Computed values

We ran DFT (r2SCAN) on Rb2Te2S [Cc] and found that its magnetic moment is 0.0 μB/atom.
When SrBaSb (110) [I4/mmm] is calculated with RPBE (remark: on (110), nearest to Sr), the barrier to splitting gaseous NH3 in RPBE is 0.30 eV, the barrier to splitting adsorbed NH3 in RPBE is 0.97 eV, the transition-state energy for splitting NH3 in RPBE is 0.30 eV and the energy of NH3's fragments side by side in RPBE is -1.74 eV.
When 1e15 cm⁻³ doped AlGaAsP of thickness 1.5 µm is calculated with DFT-PBEsol, the energy above the binaries is 24.0 meV per atom.
We ran golden rule on k·p from HSE with spin-orbit coupling, exact exchange interpolated by composition on −1.2%-strained Ga3InAs4 and found that its radiative coefficient B is 1.27 10⁻¹⁰ cm³/s.
We ran DFT (r2SCAN) on Al4IrLaSi2 [P4/mmm] and found that its density is 5.62 g/cm³, its energy above competing phases is -63 meV/atom, its cohesive energy is 5.06 eV/atom and its states at Fermi level is 0.28 per eV per atom.
When GaIr2Ba3 (10-10) [P63/mmc] is calculated with DFT (r2SCAN), the surface energy is 0.5 J/m2.
We ran DFT-PBE on the Σ5(310) GB in Mo with two B solutes and found that its boundary energy is -2.02 J/m², its embrittling potency is -0.840 eV per solute, its segregation energy of the least bound solute is -3.76 eV and its boundary expansion is 0.479 Å.
We ran DFT (r2SCAN) on CuRh3Ba2 [R-3m] and found that its density is 8.90 g/cm³, its cohesive energy is 4.19 eV/atom and its states at Fermi level is 0.498 per eV per atom.
When ZrScPo2Te2 (001) [P2/m] is calculated with r2SCAN+rVV10, the surface energy is 0.2 J/m2.
When V2ThHgO8 [I-4m2] is calculated with r2SCAN+rVV10, the density is 6.51 g/cm³, the energy above competing phases is -3 meV/atom and the cohesive energy is 5.95 eV/atom.
When Al3La2Si [Pmm2] is calculated with DFT (r2SCAN), the magnetic moment is 0.0 μB/atom.
When MoTiN2 (10-11) [P63/mmc] is calculated with DFT (r2SCAN), the surface energy is 1.4 J/m2.